Simulation summary

With HSE, we obtain for BiCs2I6In (Fm-3m) ((111) plane strained biaxially by +3%) a mean atomic volume of 52 Å^3/atom.
Calculations on Nb5V2 (I4/mmm) ((001) plane strained biaxially by -1.2%) with r²SCAN yield a mean atomic volume of 17 Å^3/atom.